Computed values

| formula | case | method | result |
|---|---|---|---|
| aqueous [Ce(C2H3O2)(OH)(H2O)6]²⁺ ion | tricapped trigonal prismatic, singlet, ligand bound by 2 carboxyl O; ligand, in any protonation state: acetate | B3LYP-D4/C-PCM with no outer waters | O-H bond length of the most positive H 0.972 Å; zero-point energy 539.4 kJ/mol; coordination number of Ce 9 |
| aqueous [Ir(SO4)(H2O)5]⁺ | octahedral, singlet, ligand bound by 1 sulfuryl O; ligand, in any protonation state: sulfate | B3LYP-D4/C-PCM with no outer waters | O-H bond length of the most positive H 0.975 Å; zero-point energy 390.1 kJ/mol; coordination number of Ir 6 |
| aqueous [Sn(HSO4)(H2O)4]⁺ | roughly square pyramidal, singlet, ligand bound by 1 sulfuryl O, protonated at sulfuryl O; ligand, in any protonation state: sulfate | B3LYP-D4/C-PCM with no outer waters | O-H bond length of the most positive H 0.974 Å; zero-point energy 331.3 kJ/mol; coordination number of Sn 5 |
| aqueous [VO(C2H4NO2)(H2O)3]⁺ | distorted octahedral, doublet, ligand bound by 1 amine N and 1 carboxyl O; ligand, in any protonation state: glycinate | B3LYP-D4/C-PCM with no outer waters | O-H bond length of the most positive H 0.972 Å; zero-point energy 390.7 kJ/mol; coordination number of V 6 |
| water-solvated [Pd(CH2N5)(OH)(H2O)2] complex | square planar, singlet, ligand bound by 1 ring N; ligand, in any protonation state: 5-aminotetrazolate | B3LYP-D4/C-PCM with no outer waters | O-H bond length of the most positive H 0.974 Å; zero-point energy 308.3 kJ/mol; coordination number of Pd 4 |
| aqueous [Pt(C2H6NO)(OH)3(H2O)] | octahedral, singlet, ligand bound by 1 alcohol O and 1 amine N; ligand, in any protonation state: ethanolamine | B3LYP-D4/C-PCM with no outer waters | O-H bond length of the most positive H 0.976 Å; zero-point energy 410.1 kJ/mol; coordination number of Pt 6 |
| aqueous [Ce(C6H5O3)(H2O)6]²⁺ ion | dodecahedral, doublet, ligand bound by 1 carbonyl O and 1 phenolic O; ligand, in any protonation state: maltolate | B3LYP-D4/C-PCM with no outer waters | O-H bond length of the most positive H 0.970 Å; zero-point energy 635.1 kJ/mol; coordination number of Ce 8 |
| monocation [Mo(C2H6O7P2)(H2O)4]⁺ in water solution | octahedral, quartet, ligand bound by 2 phosphoryl O, protonated at alcohol O and phosphoryl O ×2; ligand, in any protonation state: 1-hydroxyethane-1,1-diphosphonate | B3LYP-D4/C-PCM with no outer waters | O-H bond length of the most positive H 0.973 Å; zero-point energy 548.2 kJ/mol; coordination number of Mo 6 |
| aqueous [Mn(C2H8N2)2(H2O)2]²⁺ ion | octahedral, sextet, ligand bound by 4 amine N; ligand, in any protonation state: ethylenediamine | B3LYP-D4/C-PCM with no outer waters | O-H bond length of the most positive H 0.971 Å; zero-point energy 722.9 kJ/mol; coordination number of Mn 6 |
| Ta(C6H4O2)2(OH)2⁻ (aq) | distorted octahedral, singlet, ligand bound by 4 phenolic O; ligand, in any protonation state: catecholate | B3LYP-D4/C-PCM with no outer waters | O-H bond length of the most positive H 0.968 Å; zero-point energy 522.3 kJ/mol; coordination number of Ta 6 |